transition-state theory on r2SCAN+rVV10 predicts that the reaction Si-H* + BCl3 → Si-BCl2* + HCl (ligand exchange on a hydrogen-ended surface) on Si(111):H (one H per top-layer Si) (cell area 1.15 nm²) (remark: not checked against measurements) has a log10 of the rate constant of crossing the barrier in s⁻¹ (from the adsorbed state, 300 °C) of -1.0 and a log10 of the rate constant of crossing the barrier in s⁻¹ (from the adsorbed state, 400 °C) of 0.9.